Within PBEsol, orthorhombic Ga3Al2P3As2 (space group Imm2, orthorhombic) is found to have a volume of 21.2 Å3/atom.

rhombohedral AlBAs2 (space group R3m, rhombohedral) (-2% uniaxial strain along [1-100]) was studied in r²SCAN, where its length of lattice vector a equals 3.644 Å, its lattice constant c equals 18.62 Å, its ρ equals 4.311 g cm⁻³, its mean NN distance equals 2.172 Å, its min. As–1NN distance equals 2.076 Å and its maximum first-shell bond length around arsenic equals 2.461 Å.

Ti3Nb3C4Si2 (space group P3m1) was studied in r²SCAN, where its phonon contribution to the basal-plane electrical resistivity at 300 K equals 20.77 μΩ·cm, its c-axis electron-phonon resistivity at 300 K equals 50.69 μΩ·cm, its λep equals 0.432 and its electron mean free path at 300 K equals 7.104 nm.

Within HISS, rhombohedral Y3N2 (space group R-3m, rhombohedral) is found to have a calculated energy band gap of 0.00 eV.

tetragonal Ta5Hg (space group P4/mmm, tetragonal) was studied in r²SCAN, where its formation energy per atom equals 0.19 eV/atom.

orthorhombic Ga2Al2N3As (space group Cmm2, orthorhombic) was studied in r²SCAN, where its formation energy per atom equals -0.67 eV/atom.

Within rVV10, orthorhombic GeTe (space group Pnma, orthorhombic) is found to have an energy difference ΔE with respect to the R3m phase of 20.48 meV atom⁻¹.

Within PET-OMat-S (machine-learned potential), hexagonal Ni2GeSb (space group P-6m2, hexagonal) is found to have a B0 of 123 GPa.

tetragonal LaPdPb2Si (space group I4mm, tetragonal) (on the lattice of LaPdGe2Si) was studied in HSE06, where its calculated energy band gap equals 0.00 eV.

Within r²SCAN, CdGaSbTe (space group R3m) is found to have a volume of 31.9 Å3/atom.

monoclinic Ta2NbCN2 (space group Cm, monoclinic) was studied in PBEsol, where its volume equals 10.8 Å3/atom.

Within r²SCAN, orthorhombic LiInSSe (space group I2_12_12_1, orthorhombic) (+3% uniaxial strain along [100]) is found to have a total (electronic + ionic) dielectric constant of 8.0.